crystal	case	functional	remark	electron affinity [eV]
Ge2SeTe	sheet, +6% biaxial strain in its plane	HSE06@PBE	-	3.7
SnGeO<sub>2</sub>	2D sheet	PBE0@PBE	-	3.4
InGaTe2	sheet	DFT (PBEsol)	doubtful	3.9
SnPbSSe	2D sheet, in-plane strain: +2.25%, biaxial	DFT-LDA	doubtful	3.3
WMoS<sub>4</sub>	2D sheet, in-plane strain: +1.5%, biaxial	TPSS	-	4.4
TlGaTe2	sheet	HSE06@PBE	doubtful	3.8
WSe<sub>2</sub>	2D sheet	DFT (PBEsol)	-	3.5
CdGeBr<sub>6</sub>	2D sheet	r2SCAN+SOC	-	5.3
GeSb<sub>2</sub>Se<sub>4</sub>	2D sheet	DFT-LDA	doubtful	4.9
ZrS<sub>2</sub>	2D sheet, +1.5% uniaxial strain along the shortest lattice vector, other dimensions fixed	DFT (PBE)	-	5.2
Ge<sub>2</sub>SSe	2D sheet, in-plane strain: +1%, biaxial	DFT (PBE)	doubtful	3.3
InS	2D sheet	DFT (r2SCAN)	-	3.6
ScSb<sub>3</sub>Te<sub>6</sub>	2D sheet	hybrid DFT (HSE06)	doubtful	4.2
HfTiS<sub>2</sub>Se<sub>2</sub>	2D sheet, +1.5% uniaxial strain along the shortest lattice vector	DFT (r2SCAN)	-	5.4
ZrTe<sub>2</sub>O<sub>8</sub>	2D sheet	HSE06@PBE	-	5.7
BiSb3Se6	sheet, +2.25% biaxial strain in its plane	WC	-	5.5
Sc<sub>2</sub>Se<sub>2</sub>Te	2D sheet	hybrid DFT (HSE06)	doubtful	4.6
Sb<sub>2</sub>SeTe<sub>2</sub>	2D sheet, +3% uniaxial strain along the shortest lattice vector	DFT (PBE)	-	4.6
MoS<sub>2</sub>	2D sheet	DFT (PBEsol)	-	4.2
BiSbI6	sheet, -1% uniaxial strain along a shortest lattice vector	DFT-LDA	-	3.9
InAlO<sub>3</sub>	2D sheet, in the unit cell of GaAlO<sub>3</sub>	DFT (PBEsol)	doubtful	7.6
Sb<sub>2</sub>STe<sub>2</sub>	2D sheet, in-plane strain: +0.75%, biaxial	DFT-LDA	doubtful	4.3
Mo<sub>2</sub>SeTe<sub>3</sub>	2D sheet, +0.5% in-plane uniaxial strain perpendicular to the shortest lattice vector	DFT (PBEsol)	doubtful	3.7
GeInSbTe<sub>4</sub>	2D sheet	DFT (PBE)	doubtful	4.8
HfZrSe<sub>4</sub>	2D sheet	DFT (PBEsol)	-	5.2
TlGaSSe	2D sheet	DFT (PBEsol)	doubtful	4.6
V<sub>2</sub>Se<sub>3</sub>Te	2D sheet	DFT (PBEsol)	doubtful	5.1
WS<sub>2</sub>	2D sheet, in-plane strain: -1%, biaxial	DFT (PBEsol)	-	3.5
WSSe	2D sheet, in-plane strain: -1.6%, biaxial	DFT (r2SCAN)	doubtful	4.0
CoCl<sub>2</sub>	2D sheet, +2% uniaxial strain along the shortest lattice vector	WC	-	6.1
MoTe<sub>2</sub>	2D sheet	DFT-LDA	-	3.9
BiSbS<sub>3</sub>	2D sheet	PBE+D3(BJ)	-	4.3